Computed values

compound  system  method  remark  segregation energy from a substitutional site in bulk Ru (negative if bound) (most stable site) [eV]
Cl at the Σ13 (31-40)[0001] STGB in hcp Ru  one impurity atom per 0.83 nm²  RPBE  the same calculation in r2SCAN missed its lab check  -1.82